Calculations on the reaction [C2H3O2]* + MoOF4 → F* + [C2H3O2]MoOF3 at a full inhibitor layer of acetic acid (bound by AcOH + OH* → C2H3O2* + H2O; 3.4 per nm²), less one molecule per cell, on non-crystalline SiO2 with 4.1 surface OH groups per square nanometer (surface cell area 1.45 nm², p = 10 Pa) with transition-state theory on ωB97M-V//r2SCAN+rVV10 (remark: not checked against measurements; from a constrained structure, not a true saddle; one patch of a glass that a learned potential made; the slab has a lower form; with estimated vibrations) yield an Arrhenius activation energy of the reaction from the adsorbed state at 400 °C of 0.66 eV, a common logarithm of the forward reaction rate coefficient (per second, from the adsorbed state) at 400 °C of 8.3, a base-10 logarithm of the reverse rate coefficient in s⁻¹ at 400 °C of 8.6 and a decadic logarithm of the reaction probability per incident molecule at 400 °C of -1.8.
With transition-state theory on optB88-vdW//r2SCAN+rVV10, we obtain for the reaction [C4H9O3P]H* + Hf(NMe2)4 → [C4H9O3P]Hf(NMe2)3* + HNMe2 (Hf(NMe2)4 = tetrakis(dimethylamido)hafnium) at a full inhibitor layer of butylphosphonic acid (bound by BuPO3H2 → PC4H10O3* + ½ H2; 5.6 per nm²) on TiN (100), bare (surface cell area 1.78 nm², p = 10 Pa) (remark: not checked against measurements; from a constrained structure, not a true saddle; its electronic state is in doubt; with estimated vibrations) an Arrhenius activation energy of the reaction from the adsorbed state at 250 °C of 6.80 eV and a common logarithm of the forward reaction rate coefficient (per second, from the adsorbed state) at 250 °C of -57.7.